compound, space group, system, method, remark, result
isolated Cl atom on unsupported monolayer WS₂ (1H phase) with one upper-surface S vacancy, -, where it lands from above, rev-vdW-DF2 on r2SCAN+rVV10 geometries, -, M_tot (spin) 1 μ_B
hydroxylated (010) surface of β-Ga₂O₃ with OH densities of 5.8 nm⁻² (terminal) and 5.8 nm⁻² (bridging), -, "C atom (in C2H6GaO; bonded to 3 H and Ga) of the adsorbed product of the step O-GaMe2* + N2O → O-GaMe(OMe)* + N2 (earlier: GaMe3 binds at O-H and loses Me as CH4), coverage 0.73 per nm²", PBEsol ΔSCF on r2SCAN+rVV10 geometries, not checked against measurements; the product may have lower forms, C 1s core-level shift (CLS) referenced to C with 3 H and one Ga as bonded neighbors in the free TMGa molecule 0.01 eV
the aqueous cleavage of the Si-Cl bond of Si(SiH3)3-Cl (a cluster model of silicon after a halogen's etch) by HF, -, "no further explicit waters, etchant at 1 mol/L, direct path with no adduct", DLPNO-CCSD(T)/CBS//B3LYP-D4 plus ωB97M-V/SMD solvation, this method missed its lab check, Gibbs free energy barrier at 25 °C (largest rise from the reactants or any preceding minimum) 167.5 kJ/mol; log10 of the pseudo-first-order Eyring rate constant per bond in s⁻¹ at 25 °C and 1 mol/L etchant -16.6
Pca2_1 Hf₀.₅Zr₀.₅O₂(001) ferroelectric capacitor with Si-terminated CoSi₂(001) electrodes under short-circuit boundary conditions, -, "10 cation planes thick, ordered alloy, fluorite-type CoSi2 strained to fit the film, abrupt single-domain model, polarization counted from cubic fluorite", PBEsol with a finer k-mesh on r2SCAN+rVV10 geometries, the same calculation in r2SCAN+rVV10 missed its lab check; the electrode is strained by up to 5.1%; includes any change in the interface's bonding, change in electron Schottky barrier height on polarization reversal (P away from minus toward the electrode) -0.04 eV
pristine (0001) face of beta-Si₃N₄, -, "gain peak (mostly the rock of CH3 bonded to C) in the infrared difference spectrum (after less before, reacting groups only, field normal to the surface, 20 cm-1 line width) of the step Hf(NEtMe)4 → Hf(NEtMe)3* + NEtMe*, 1.5 nm² cell", r2SCAN+rVV10, not checked against measurements; the product may have lower forms, infrared intensity per cell of a single line as high as the gain peak 4.8 km/mol
clean (0001) surface of hexagonal La₂O₃, -, "surface O atom (bonded to 4 La; 0.9 Å below the adsorbate-free surface's top heavy atom) beside reacted HCl (split into Cl (on La) and H (on O)), coverage 0.83 per nm²", PBEsol ΔSCF on r2SCAN+rVV10 geometries, "its lab check passed, but had no case like this; other products may be lower; a little less sure, as it converged slowly", "O 1s core ionization energy (relative to the vacuum level of the surface with no adsorbate, calibrated using one experimental peak) 533.31 eV"
amorphous In-Ga-Zn-O (In:Ga:Zn = 5:1:6), -, "O atom (bonded to 1 In, 1 Ga and 1 Zn; to 2 In, 1 Ga and 1 Zn without the defect; 3.03 Å from the defect) at interstitial H (charge +1; as a hydroxyl; nearest metals Ga at 2.4 Å, In at 2.6 Å, Zn at 2.9 Å, In at 3.1 Å and In at 3.2 Å)", LAK on r2SCAN geometries, such values missed their lab check; a learned potential made the glass, C_Q (e²qQ/h) of ¹⁷O -3.40 MHz
gas-phase ion-pair formation e⁻ + Bi(NMe2)3 → Bi(NMe2)2⁻ + NMe2⁺ (rearranged) + e⁻, -, -, CCSD(T)//ωB97X-D3(BJ), not checked against measurements, thermochemical onset at 0 K 6.39 eV
interstitial H near the interface of orthorhombic HfO2(100) on amorphous SiO2, -, "1.9 Å into the amorphous SiO2 from interface 1, bonded to 1 O at charge +1, bonded to 1 Si at charge -1", DFT-HSE06, "one site in one model; the H stays a proton, with its electrons on the stack's own atoms; this method missed its lab check", "Fermi contact coupling of 177Hf at the atom carrying the most spin, charge state 0 377.8 MHz"
RuSi, "Pm3̄m, #221", "beryllium diffusion by exchange with a vacancy, on Si's site, paired with a vacancy of Si, rich limits set by the pure elements or spontaneous vacancies, ignoring other compounds", RPBE on r2SCAN geometries, the same calculation in r2SCAN missed its lab check; may not be converged with the cell's size; diffusion in real samples may be far faster, activation energy for diffusion including vacancy formation in the ruthenium-rich limit 2.09 eV; activation energy for diffusion including vacancy formation in the silicon-rich limit 2.56 eV
TaAl₃, "I4/mmm, #139", "D022 structure, in biaxial tension in (110), equal strains in the plane, free along its normal", DFT-r2SCAN, not checked against measurements; in r2SCAN an instability sets in before the peak, ideal biaxial strength (first maximum of the true stress) 26.0 GPa; biaxial engineering strain at peak stress 18 %; ideal-strength-to-biaxial-modulus ratio 0.071
bare (111)-oriented copper surface, -, "O atom (in CO; bonded to C) of the adsorbed product of the step Ni(CO)4 → Ni(CO)3* + CO*, coverage 1.14 per nm²", r2SCAN ΔSCF on r2SCAN+rVV10 geometries, not checked against measurements; the product may have lower forms, "BE(O 1s) + Φ(adsorbate-free surface) − BE(O 1s, O bonded to C in Ni(CO)₄ gas) -4.12 eV; O 1s BE shift, initial-state part (adsorbate-free surface WF added, reference: O bonded to C in gas-phase Ni(CO)₄) -0.42 eV; electronic relaxation part of the work-function-corrected oxygen 1s XPS shift vs. O attached to C in Ni(CO)₄ vapour (Φ of the adsorbate-free surface added) -3.70 eV"
"elementary step *CH₃CH(CH)O → *CH₃CHCH + *O on the Si/Ti-terminated (131) facet of TiSi₂ (C54 structure, a < b < c)", -, -, r2SCAN+rVV10//rev-vdW-DF2, the same calculation in rev-vdW-DF2 missed its lab check, forward activation barrier from the adsorbed reactant 0.78 eV
amorphous In-Ga oxide (In:Ga = 1:1), -, "Ga atom (neighbours O at 1.83, 1.84, 1.85 and 1.88 Å; nearest metal Ga at 2.81 Å), defect-free, quenched sample 8", HSE06 ΔSCF on r2SCAN geometries, not checked against measurements; a learned potential made the glass, "E_B(Ga 2p) − ⟨E_B(Ga 2p, defect-free film)⟩ 0.01 eV"
a-SiO₂/a-InGaZnO₄ stack (model 2), -, "O vacancy with added N (charge -1; 1.7 Å into the amorphous SiO2 from the interface; nearest its centre are N at 0.0 Å, Si at 1.7 Å and Si at 1.7 Å) in a stack", PBEsol on HSE06 geometries, atoms' shifts narrowly missed their lab check; one small model of the interface, "Si 2p ΔBE due to the defect (initial state, single atom, r = 3.4 Å from the defect centre) -0.14 eV; Si 2p ΔBE due to the defect (initial state, single atom, r = 3.7 Å from the defect centre) -0.07 eV; Si 2p ΔBE due to the defect (initial state, single atom, r = 4.0 Å from the defect centre) -0.12 eV"
amorphous In-Ga-Zn-O (In:Ga:Zn = 2:1:3), -, "Zn atom (with a share of the trapped electrons; neighbours O at 2.01, 2.05 and 2.09 Å; nearest metal In at 2.77 Å; 3.52 Å from the defect) at interstitial H (charge -1; as a hydroxyl; nearest metals Zn at 2.5 Å, In at 2.5 Å, Zn at 2.5 Å, Zn at 2.6 Å and In at 2.7 Å)", HSE06 ΔSCF on r2SCAN geometries, "not checked against measurements; a learned potential made the glass; it may ionize in a larger cell; metals trap two of the electrons, and in HSE06 such forms are almost never as stable as charge +1; without the cell's charged background, about 0.2 eV higher per unit of positive charge", "E_B(Zn 2p) − ⟨E_B(Zn 2p, defect-free film)⟩ -0.48 eV"
IrSi, "Pnma, #62", neutral vacant silicon site (Va_Si), PBEsol on r2SCAN geometries, not checked against measurements, defect formation energy with the Si chemical potential set to bulk Si 3.62 eV
transition state of the gas-phase ligand metathesis of WH(O)₂Cl with AlH₃ yielding WH₂(O)₂ and AlH₂Cl, -, "singlet path, step 2 of 2", ωB97X-D3(BJ), -, imaginary frequency ν‡ (absolute value) 31 cm^-1; O–Al distance for the extra bond between the two reactants 1.72 Å; bond order (Mayer) of the additional O···Al bonding interaction between the reactants 0.97; net Hirshfeld charge on the first reactant moiety -0.28 e
amorphous In-Ga-O with In:Ga = 2:1, -, "O atom (bonded to 3 In and 1 Ga at 2.03 to 2.18 Å), defect-free, quenched sample 5", DFT-r2SCAN, such values missed their lab check; a learned potential made the glass, C_Q (e²qQ/h) of ¹⁷O -2.01 MHz; asymmetry parameter η of the electric field gradient tensor 0.59
aqueous [Rh(C3H4N2)(OH)(H2O)4]²⁺, -, "octahedral, singlet, ligand bound by 1 ring N, protonated at ring N; ligand, in any protonation state: pyrazole", B3LYP-D4/C-PCM with no outer waters, -, maximum harmonic frequency ω_max 3790 cm^-1
gaseous PH2(NiPr2)⁺, -, "doublet, cation of: (diisopropylamino)phosphine", ωB97X-D3(BJ), the ion is at best metastable, vibrational zero-point energy 5.852 eV
amorphous SnO2, -, "one H2 molecule, at one cell's bottleneck, in a ring of 4 Sn and 4 O atoms, centred 1.63 Å from the nearest atom of the undisturbed glass, closest contact H to O 1.95 Å", PBE0-D3(BJ) on r2SCAN+rVV10 geometries, "not checked against measurements; a learned potential made the glass; for the intact gas, which may also react with the glass; a lower path may be missing", "bottleneck energy of the easiest permeation path through the glass, relative to the permeant in vacuum 2.46 eV; percolation barrier for diffusion through the glass, measured from the deepest site 1.99 eV"
InGaZnO₄, "P2/m, #10", "lithium–nitrogen defect pair (Li_Zn–N_O), with its cations ordered, on the O site with 2 Ga + 2 Zn neighbours at a mean 2.03 Å, net spin 1 μB at charge +3 and 2 μB at charge +2, in a metastable form at charge +3", HISS, it has rearranged away from the named sites; one charge is never the lowest (negative U); such values missed their lab check, "vertical emission energy for radiative electron capture at charge state +3 1.97 eV; vertical optical ionization energy, hole to the valence band, initial charge state +3 2.08 eV"
rutile GeO₂, "P4₂/mnm, #136", "gallium–gallium defect pair (Ga_Ge–Ga_Ge), in its lowest form at each charge", DFT-HSE06, not checked against measurements, relaxation volume of the defect with charge 0 7.6 Å^3